Calculated properties

compound  space group  case  functional  remark  result
TaNbVWTe8  Cm  -  r2SCAN+rVV10  -  density of states within about 0.4 eV of the Fermi level 0.399 states/eV per atom; spin polarisation near the Fermi level -6.60 %; largest spin moment on one atom 1.607 μB; energy of mixing from TaNb2WTe8 and TaV2WTe8 in the Imm2 structure -3.216 meV/atom
AgAu(10-11) surface  P-3m1  9.6 Å film  r2SCAN+rVV10+SOC  doubtful: it includes the strain energy of another functional's geometry  surface energy 1.33 J/m2
ScIn6GaN8  Pm  neutral N vacancy (site 7 of 8), 32-atom cell, from the pure elements  LDA  doubtful: it includes the strain energy of another functional's geometry  formation energy 2.64 eV
AlAs6In6P  Imm2  neutral missing In atom (VIn) (site 1 of 3), 28-atom cell  PBEsol  -  mean outward shift of the defect site's first shell of neighbours -0.412 Å; largest shift of a host atom 0.830 Å
LaSbP2  Cm  Sr substituting for La, 1 in 9  HSE06  doubtful: it includes the strain energy of another functional's geometry  substitution energy 1.73 eV
6H-ZnS  P63mc  Au substituting for Zn (site 1 of 3), 1 in 24  r2SCAN+D3(BJ)  doubtful: the moment doesn't fit the electron count, so bands are partly filled on this k-mesh  net spin moment of the cell 0.775 μB; largest spin moment on one atom 0.197 μB
V2WSi2  P4/mbm  -  TM  doubtful: it includes the strain energy of another functional's geometry  formation energy -0.51 eV/atom
WTiO4  P21  (001) surface, 15.2 Å film  WC  -  ionization energy 5.88 eV